First-principles data

| formula | space group | system | functional | remark | result |
|---|---|---|---|---|---|
| CoIrNiSi6 | No. 107 | +1.5% biaxial strain in the (001) plane | DFT (PBE) | - | average volume per atom 14 Å³ per atom |
| ordered ZnS0.5Te0.5 | No. 160 | - | DFT (PBEsol) | - | lattice constant a 4.047 Å; lattice parameter c 19.86 Å; density 5.137 g/cm³; average nearest-neighbor distance 2.400 Å |
| Pb2Pt3STe | No. 160 | -1.5% uniaxial strain along [0001] | PET-OMAD-S (machine-learned potential) | doubtful: it relaxed to a cell whose proportions differ from the given one's by over 8% | strain energy Es 0.598 meV/atom; σ (uniaxial, tension positive) -0.571 GPa |
| ReS4Zr | No. 187 | at 2 GPa | DFT (PBE) | - | average DOS within approximately ±0.2 eV of the Fermi level 0.617 states/eV per atom |